{"formula": "In6GeS", "sg": "P-6m2, hexagonal", "case": "pressurized to 0.5 GPa", "xc": "LDA", "theoretical band gap [eV]": 0.0}